Compound, Symmetry, Case, Functional, Remark, Result
Ge1 Pd1 Pt1 Si1, #6, -, DFT (PBEsol), -, average DOS within approximately ±0.2 eV of the Fermi level 0.247 states/eV per atom
ordered Ta0.2Nb0.8C, #166, +4.5% biaxial strain in the (0001) plane, LDA (VWN), "doubtful: the k-mesh, or the interpolation on it, may be too coarse", average DOS within approximately ±0.2 eV of the Fermi level 0.416 states/eV per atom
Si6 Ta1 Ti1 V1, #3, -1% biaxial strain in the (001) plane, DFT (PBE), -, average DOS within approximately ±0.2 eV of the Fermi level 0.290 states/eV per atom; strain energy per atom 3.695 meV per atom; mean biaxial stress (tension positive) -4.473 GPa
B1 N1 O2, #25, on the lattice of BC2N, PBE+D3, -, average DOS within approximately ±0.2 eV of the Fermi level 0.220 states/eV per atom; Fermi-surface average of vF 2.690 10⁵ m/s